Simulation summary

- Mo3Y2Ge4 (P21/c): DFT (r2SCAN) N(E_F) 0.35 per eV per atom
- Sn2Ti6As (P-62m): DFT (r2SCAN) N(E_F) 0.55 per eV per atom
- Sn3Fe (I41/acd): DFT (r2SCAN) N(E_F) 0.41 per eV per atom
- BiAu3La (Cmcm): DFT (r2SCAN) N(E_F) 0.48 per eV per atom
- GaRuSc2 (P4/mmm): DFT (r2SCAN) N(E_F) 0.43 per eV per atom
- Rh4PdPt8 (C2/m): DFT (r2SCAN) N(E_F) 1.30 per eV per atom
- Pt2Ni2Zr3As4 (Pm): DFT (r2SCAN) N(E_F) 0.26 per eV per atom
- Zr3In2Te6 (C2/m): r2SCAN+rVV10 N(E_F) 0.45 per eV per atom
- Ir2ScY (Cmmm): DFT (r2SCAN) N(E_F) 0.31 per eV per atom
- FeMn3N (Cmmm): DFT (r2SCAN) N(E_F) 0.50 per eV per atom
- CoRh2Ga3 (P4/mmm): DFT (r2SCAN) N(E_F) 0.28 per eV per atom
- FePt3Al (C2/c): DFT (r2SCAN) N(E_F) 0.42 per eV per atom
- AuY5Se4 (I4/m): DFT (r2SCAN) N(E_F) 0.27 per eV per atom
- Ca3Ag2Al4 (C2/m): DFT (r2SCAN) N(E_F) 0.41 per eV per atom
- FeN2Se2 (C2/m): r2SCAN+rVV10 N(E_F) 0.16 per eV per atom
- silver arsenide (I4/mmm): DFT (r2SCAN) N(E_F) 0.26 per eV per atom